DFT results

Within r2SCAN, CaRu2Ga2B (P4/mmm) is found to have a free-carrier plasma frequency of 4.14 eV, a vF,rms of 5.57 ×10⁵ m/s, a ρ0 × λ of 16.4 ×10⁻¹⁶ Ω m², a lowest Drude plasma frequency of 3.92 eV, a largest principal value of ωp of 4.25 eV and a ρ0λ along the best axis of 15.6 ×10⁻¹⁶ Ω m².
Within r2SCAN+rVV10, C16H8Br2F4N2 (P-1, #2) is found to have an electric field gradient Vzz at N of -9.51 ×10²¹ V/m², an asymmetry parameter η of the N EFG tensor of 0.27, a N NQCC (absolute value) of 4.70 MHz, a max. NQR freq. (N) of 3.84 MHz, an electric field gradient Vzz at Br of 85.2 ×10²¹ V/m² and an asymmetry parameter η of the Br EFG tensor of 0.11.
Within r2SCAN, Mg3Pt5 (Cmmm, #65) is found to have a 44 component of the elastic stiffness tensor in Voigt notation of 111 GPa, a 55 component of the elastic stiffness tensor in Voigt notation of 86.4 GPa and a 66 component of the elastic stiffness tensor in Voigt notation of 105 GPa.
Within r2SCAN, CrCuO4 (C2/c, #15) is found to have a bulk modulus B of 16 GPa.
Ni2Y2Zn (C2/c, #15) was studied in r2SCAN, where its electric field gradient Vzz at Y equals 5.29 ×10²¹ V/m², its asymmetry parameter η of the Y EFG tensor equals 0.47, its electric field gradient Vzz at Ni equals 4.16 ×10²¹ V/m², its asymmetry parameter η of the Ni EFG tensor equals 0.21, its Ni NQCC (absolute value) equals 16.3 MHz and its max. NQR freq. (Ni) equals 8.20 MHz.
Ba2Cr2CuF14 (C2/c, #15) was studied in r2SCAN+U, where its cell volume per atom equals 14.3 Å³ per atom.
Within r2SCAN, Bi2Ga2Sc5 (Cmce, #64) is found to have a Bi NQCC (absolute value) of 53.5 MHz and a max. NQR freq. (Bi) of 8.55 MHz.
Within r2SCAN, AgIn2Mg3 (P4/mmm, #123) is found to have a distance between the nearest magnesium and silver atoms of 2.86 Å and a distance between the nearest magnesium and indium atoms of 3.12 Å.